Computed values

crystal; space group; theory; result
C1 Hf2; R3̄m; r2SCAN+D4; "shear modulus μ 58 GPa; Young's modulus E 154 GPa"
Cu2 Li1 P1 Se4; I4̄2m; r2SCAN; net spin moment 0.00 Bohr magnetons per atom
D8m pentamolybdenum trisilicide(112) slab; -; r2SCAN; surface energy σ 2.55 J/m^2
BaGeAs2O6; R-3; HSE06; atomic volume 14.4 Å^3/atom